DFT results

- CrB2 [#166]: TM average DOS within approximately ±0.2 eV of the Fermi level 0.402 states/eV per atom